First-principles data

(100)-oriented Mg2Si surface (P4/nmm), 8.3-Å-thick slab / r2SCAN+rVV10 (remark: doubtful: it includes the strain energy of another functional's geometry) / surface energy 0.88 J/m2
HfCrSi (Pnma), (001) surface, 11.7 Å film / r2SCAN / surface energy 2.72 J/m2
(10-10)-oriented Sc3Pd2Cu surface (P-3m1), 8.0-Å-thick slab / MACE-MPA-0 (machine-learned potential) / surface energy 1.23 J/m2
(100)-oriented Bi3SbS6 surface (Cmc21), 10.9-Å-thick slab / PBEsol (remark: doubtful: the cells may differ in a second way, such as a distortion that only some of them made, so their differences needn't come from the stated change) / surface energy 0.13 J/m2
(100)-oriented TlAuI6 surface (C2/m), 21.6-Å-thick slab / r2SCAN+SOC (remark: doubtful: it includes the strain energy of another functional's geometry) / surface energy 0.15 J/m2
PtNiAgAl3 (P3m1), (11-20) surface, 5.8 Å film / PBEsol / surface energy 1.48 J/m2
(10-10)-oriented LaPd2Ga surface (R-3m), 7.6-Å-thick slab / r2SCAN+SOC (remark: doubtful: it includes the strain energy of another functional's geometry) / surface energy 1.26 J/m2
(010)-oriented Zr2Ta2MoC5 surface (Imm2), 4.5-Å-thick slab / PET-OMat-S (machine-learned potential) / surface energy 1.39 J/m2
RuSnSe (P21/c), (001) surface, 8.8 Å film / HSE06 (remark: doubtful: it includes the strain energy of another functional's geometry) / surface energy 0.62 J/m2
(10-11)-oriented IrPt2Sn4 surface (R-3m), 10.9-Å-thick slab / PBEsol / surface energy 0.99 J/m2
In2PAs (Pmn21), (100) surface, 8.5 Å film / HSE06 / surface energy 0.60 J/m2
ScRhCoIn (F-43m), (110) surface, 4.4 Å film / r2SCAN / surface energy 1.57 J/m2
(001)-oriented GaTaO4 surface (C2/m), 19.1-Å-thick slab / r2SCAN / surface energy 0.57 J/m2
(010)-oriented Mg5VO6 surface (C2/m), 9.0-Å-thick slab / mBEEF (remark: doubtful: it includes the strain energy of another functional's geometry) / surface energy 2.32 J/m2
(100)-oriented BaPdSn3 surface (I4mm), 9.8-Å-thick slab / PBEsol / surface energy 0.71 J/m2
(100)-oriented CuHfP2 surface (P4/nmm), 10.6-Å-thick slab / r2SCAN+SOC / surface energy 1.40 J/m2
(101)-oriented MgTaN2 surface (I41/amd), 7.7-Å-thick slab / HSEsol+SOC (remark: doubtful: it includes the strain energy of another functional's geometry) / surface energy 2.54 J/m2
(010)-oriented AlCu surface (P21/m), 11.9-Å-thick slab / PBEsol / surface energy 1.53 J/m2
(0001)-oriented Au2ZnGa2 surface (P-3m1), 15.8-Å-thick slab / LDA (remark: doubtful: it includes the strain energy of another functional's geometry) / surface energy 0.89 J/m2
(001)-oriented PtPd6Au2 surface (C2/m), 15.8-Å-thick slab / r2SCAN+SOC / surface energy 1.63 J/m2
RbSnCl2I (P-1), (110) surface, 18.4 Å film / HSE06 / surface energy 0.07 J/m2
Pb3CdSSe3 (Cm), (010) surface, 8.4 Å film / HISS (remark: doubtful: it includes the strain energy of another functional's geometry) / surface energy 0.22 J/m2
(100)-oriented Rb2NiAs2 surface (Cmcm), 6.8-Å-thick slab / BEEF-vdW (remark: doubtful: it includes the strain energy of another functional's geometry) / surface energy 0.28 J/m2
(100)-oriented SrCuSF surface (P4/nmm), 13.6-Å-thick slab / r2SCAN+D4 / surface energy 0.82 J/m2